Calculated properties

r²SCAN run on In4GeS4 (Pa-3), (111) slab, outermost layer a half-occupied layer of S, subsurface 3 S finished: height of occupied surface states above the valence-band maximum (VBM) = 0.72 eV, bulk CBM minus lowest unoccupied surface-state energy = 0.39 eV, direction-averaged surface stress (tensile positive) = 0.3 N/m
r2SCAN with HSE06 band edges run on Nb3Sb2Te5 (I-43m), I on Te's site, site 12d at 0.25 0.5 0, in the growth that favours it most finished: energy of defect formation with the Fermi level at the gap centre = 1.41 eV
r2SCAN with HSE06 band edges run on neodymium sulfate hydroxide (P2_1/c), La incorporated on the Nd sublattice (La_Nd), at the allowed chemical potentials that minimize its formation energy (remark: further charges may be stable) finished: formation energy (charge 0, Fermi level at VBM) = 0.00 eV
HSE06 run on In8As7P (F-43m), native As interstitial (As_i) finished: trap level Et − Ev (3+/2+) = 0.09 eV, trap depth Ec − Et (3+/2+) = 0.44 eV, trap level Et − Ev (2+/+) = 0.21 eV, trap depth Ec − Et (2+/+) = 0.32 eV, trap level Et − Ev (+/0) = 0.49 eV, trap depth Ec − Et (+/0) = 0.04 eV
r2SCAN+rVV10 run on TlTeF5 (Pnma) finished: formation energy relative to the convex hull = 0.0 meV/atom, cohesive energy = 3.58 eV per atom, theoretical density = 6.08 g/cm^3, formation energy with SOC = -2.208 eV per atom
r2SCAN+rVV10 with HSE06 band edges run on rubidium cadmium trichloride (Pnma), Tm incorporated on the Cd sublattice (Tm_Cd) (remark: further charges may be stable; 4f levels left out) finished: trap level Et − Ev (+/0) = 3.99 eV, trap depth Ec − Et (+/0) = 1.13 eV
r²SCAN run on L12 ScAl3 (Pm-3m), dilute P solute (remark: it replaces Al) finished: dissolution enthalpy under solute-saturated conditions = 1.87 eV, volume change = -3.0 Å³ per solute atom
r²SCAN run on GaVO4 (Cmcm), self-trapped hole finished: energy gain of the trapped state over the delocalized state = 0.16 eV, level position above the VBM = 0.93 eV, strain energy of the distorted lattice = 0.77 eV